Ti$_{2}$Al$_{5}$Si [I$\bar{4}$m2] by r2SCAN meta-GGA => density 3.56 g/cm³, energy above competing phases 41 meV/atom, cohesive energy 4.40 eV/atom, states at Fermi level 0.35 per eV per atom
Si$_{3}$H$_{3}$OBr$_{7}$·H$_{2}$O [P1] by r²SCAN+D4 => density 2.71 g/cm³, energy above competing phases 132 meV/atom
CsAu$_{2}$F$_{7}$ [C2/c] by r2SCAN meta-GGA => density 5.80 g/cm³, energy above competing phases -5 meV/atom, cohesive energy 3.01 eV/atom
LaFeC2 [Amm2] by r2SCAN meta-GGA => density 6.37 g/cm³, energy above competing phases 27 meV/atom, cohesive energy 6.17 eV/atom, states at Fermi level 0.02 per eV per atom
CaMnAs$_{2}$ [P4/nmm] by r2SCAN meta-GGA => density 4.83 g/cm³, energy above competing phases 24 meV/atom, cohesive energy 3.64 eV/atom, states at Fermi level 0.16 per eV per atom
K$_{3}$TcNCl$_{4}$ [P4/mmm] by r²SCAN+rVV10 => density 3.18 g/cm³, energy above competing phases 206 meV/atom, cohesive energy 3.69 eV/atom, states at Fermi level 0.08 per eV per atom
Fe8CH [Immm] by r2SCAN meta-GGA => density 7.44 g/cm³, energy above competing phases 91 meV/atom, cohesive energy 4.67 eV/atom, states at Fermi level 0.35 per eV per atom
LiClO$_{4}$·3H$_{2}$O [P6$_{3}$mc] by r²SCAN+D4 => density 2.01 g/cm³, energy above competing phases 11 meV/atom [measured: density = 1.89 g/cm³]
CsLi$_{3}$Zn$_{2}$Se$_{4}$ [P$\bar{3}$m1] by r2SCAN meta-GGA => density 4.42 g/cm³, energy above competing phases 61 meV/atom, cohesive energy 3.02 eV/atom
Hf$_{3}$AlN [Pm$\bar{3}$m] by DFT (PBE) => density 11.12 g/cm³, energy above competing phases 165 meV/atom, cohesive energy 6.36 eV/atom, states at Fermi level 0.38 per eV per atom [measured: Hf3AlN (phase not stated): density = 11.2 g/cm³ (ceramic)]
Zr$_{3}$Ti$_{3}$B$_{2}$S$_{4}$ [P3m1] by r2SCAN meta-GGA => density 5.11 g/cm³, cohesive energy 6.05 eV/atom, states at Fermi level 0.355 per eV per atom
Mn2Rh2N [I4/mmm] by DFT (PBE) => density 9.21 g/cm³, energy above competing phases 73 meV/atom, cohesive energy 5.05 eV/atom, states at Fermi level 0.95 per eV per atom
KBaInP$_{2}$ [Cmc2$_{1}$] by DFT (PBE) => density 3.70 g/cm³, cohesive energy 3.04 eV/atom
half-Heusler LiMgBi by r2SCAN meta-GGA => density 5.13 g/cm³, energy above competing phases -80 meV/atom, cohesive energy 2.40 eV/atom
Li2RuH8 [P1] by r²SCAN+rVV10 => density 2.34 g/cm³, cohesive energy 2.84 eV/atom
BaLuScO4 [C2/m] by r2SCAN meta-GGA => density 7.00 g/cm³, cohesive energy 6.70 eV/atom